Within DFT-LDA, WIr2Rh [#63] (remark: doubtful: it includes the strain energy of another functional's geometry) is found to have a WIr3–WRh3 mixing energy (P63/mmc endmembers as reference) of -7.142 meV/atom.